crystal	case	theory	remark	qB(reacting W, TS) from Bader charge analysis [e]	qB(reacting C, TS) from Bader charge analysis [e]	qB(reacting H, TS) from Bader charge analysis [e]
bare tungsten(110)	reaction Hf(OiPr)4 → C12H27HfO4* + H* (by C-H scission; Hf(OiPr)4 = tetraisopropoxohafnium) at a full inhibitor layer of (dimethylamino)trimethylsilane (bound by SiMe3(NMe2) → SiC5H14N* + ½ H2; 2.0 per nm²), 1.48 nm² cell	r²SCAN+rVV10	an unconfirmed saddle; the inhibitors move aside, over an unknown barrier	0.25	-0.23	-0.14